r²SCAN+rVV10 run on Y2ZnAs2Se (space group R3m, No. 160) finished: E_form = -1.49 eV per atom
r²SCAN+rVV10 run on LaScC2 (space group C2/m, No. 12), non-spin-polarized finished: E_form = -0.38 eV per atom
r²SCAN run on CsAu (space group Fm-3m, No. 225) finished: E_form = -0.32 eV per atom
r²SCAN run on Mn5Co2Al (space group P4/nmm) finished: E_form = -0.26 eV per atom